First-principles data

We ran PBE+D3 on BaBiS2F (P4/nmm) and found that its formation energy is -1.8 eV/atom.
We ran DFT-PBEsol on NbZrPb₂O₆ (P4mm) ((001) biaxial strain, ε = +2.4%) and found that its volume is 14 Å³/atom.